DFT results

polar o-ZrO₂ co-doped on the cation sublattice with Y (6.25%) and Ta (6.25%), unstressed, disorder represented by a single Zr₂₈Y₂Ta₂O₆₄ quasirandom cell / r²SCAN+rVV10 (remark: not checked against measurements) / VRH bulk modulus: 207 GPa / shear modulus G (VRH): 107 GPa
ZnO (hexagonal, P63mc) with 6.25% B occupancy on the Zn site (2.6×10²¹ cm⁻³), neutral dopants in a periodic supercell, undoped r2SCAN lattice parameters, without SOC / r²SCAN (remark: not checked against measurements) / Fermi level relative to the conduction band minimum of the undoped host at the same electron concentration with a jellium background: 1.785 eV